First-principles data

Compound; Space group; Method; Result
Fe8RuS8; Fm-3m; hybrid DFT (HSE06); computed E_g 0.89 eV
BaNiZn₂; Cmcm; DFT (r2SCAN); "unscreened Drude plasma energy 4.14 eV; unscreened plasma energy (minimum over polarisation directions) 2.79 eV; lowest plasmon energy 9.69 eV; localised surface plasmon Q factor (−ε_1/ε_2) for 633 nm light 0.51; fraction of incident sunlight absorbed by an opaque specimen 39 %; visible transmittance T_vis at a film thickness of 10 nm 36 %"
Cs₂SnSb₂; Ibam; hybrid DFT (HSE06); computed E_g 1.21 eV
(XeF₂)(N₂O₄); P1̄; r²SCAN+rVV10; "ratio of bulk to shear moduli (K/G) 1.63; longitudinal elastic wave velocity (v_l) 2.85 km/s; v_t 1.65 km/s; average acoustic velocity 1.84 km/s; θ_D 221 K; minimum phonon thermal conductivity 0.56 W m-1 K-1"